Calculated properties

Q: What does DFT-r2SCAN give for Ca$_{2}$Mg$_{3}$Ag (P6$_{3}$/mmc, #194)?
A: The unscreened plasma energy of the conduction electrons is 4.51 eV, the lowest plasmon excitation energy is 9.50 eV, the localised surface plasmon Q factor (−ε$_{1}$/ε$_{2}$) for 633 nm light is 2.2, the absorptance averaged over the solar spectrum in the opaque limit is 21 %, the fraction of daylight transmitted by a 10-nm-thick film is 47 % and the spectral extent of optical hyperbolicity is 0.00 eV.

Q: What does DFT-r2SCAN give for Sc2Ni3IrGe4 (P-4m2)?
A: The Ge 4s electron count per atom (filled states) is 1.4, the occupied Ge 4s band centre relative to E$_{F}$ is -9.65 eV, the Ge 4p electron count per atom (filled states) is 3.1 and the occupied Ge 4p band centre relative to E$_{F}$ is -4.13 eV.

Task: estimate the DFT-r2SCAN result for Sc$_{2}$Ru$_{4}$Ga$_{3}$ (C2/m, #12).
Answer: electric field gradient V$_{zz}$ at Sc 2.39 ×10²¹ V/m², quadrupole asymmetry parameter for scandium 0.72, Sc quadrupolar coupling constant C$_{Q}$ (absolute value) 12.7 MHz and highest NQR transition frequency for Sc 2.57 MHz

Task: estimate the DFT-r2SCAN result for Eu$_{2}$VO$_{4}$(CO$_{3}$) (P$\bar{1}$, #2).
Answer: ρλ along the worst axis 195 ×10⁻¹⁶ Ω m² and spin polarization of the current 100 %

Task: estimate the DFT-r2SCAN result for BaSr$_{2}$Au$_{8}$Sn$_{3}$ (C2/m, #12).
Answer: Ba 5d contribution to N(E$_{F}$) in states per eV per Ba atom 0.44, Sr 4d contribution to N(E$_{F}$) in states per eV per Sr atom 0.38, Au 5d contribution to N(E$_{F}$) in states per eV per Au atom 0.087, Sn 5s contribution to N(E$_{F}$) in states per eV per Sn atom 0.073 and Sn 5p contribution to N(E$_{F}$) in states per eV per Sn atom 0.60

Q: What does DFT-r2SCAN give for Gd2Sn2O7 (Fd-3m)?
A: The elastic tensor component C$_{11}$ is 321 GPa, the elastic tensor component C$_{12}$ is 116 GPa and the elastic tensor component C$_{44}$ is 96.0 GPa.

Q: What does DFT-r2SCAN give for Na$_{2}$LaIrH$_{8}$ (P$\bar{3}$m1, #164)?
A: The effective mass of electrons in the (001) plane is 1.3 m_0 and the m$_{e}$* along c is 0.57 m_0.

Task: estimate the DFT-r2SCAN result for Na$_{4}$Np$_{3}$PuS$_{8}$ (R$\bar{3}$m, #166).
Answer: NN Np–S separation 2.82 Å, NN Pu–S separation 2.82 Å and NN Na–S separation 2.95 Å